TiC(100) (bare) versus OH-terminated a-HfO$_{2}$ at 6.7 per nm², initial uptake of tetrakis(dimethylamido)hafnium with no inhibitor, p$_{precursor}$ = 10 Pa | transition-state theory on r2SCAN+rVV10 (no better than guessing on published processes) (remark: this method missed its lab check on sticking probabilities; first steps on ideal surfaces, not a film's selectivity; one patch of a glass that a learned potential made; this approach missed its lab check on selectivity; uptake on TiC(100) may be too high) | log10 of the uptake rate on TiC(100) over that on HfO2 (150 °C): 0.0 | log10 of the uptake rate on TiC(100) over that on HfO2 (250 °C): 0.0